[r²SCAN+rVV10] vitreous SrTiO3, reaction Ti-O + H2O → Ti-OH + H-O of one molecule with one Ti-O bond, at one 1.96 Å bond picked for a low product, with the attacked Ti bonded to 5 O, and the leaving O to 2 Ti and 1 Sr at angles of 103° and 121° to the bond, at the transition state (remark: a learned potential made the glass; other bonds change too; the attacked bond doesn't fully break): net charge on the attacked Ti by Bader partitioning = 2.19 e, Bader charge of the leaving oxygen = -1.32 e, atoms-in-molecules (AIM) net charge of the molecule's oxygen = -1.35 e, q_Bader(transferred H) = 0.62 e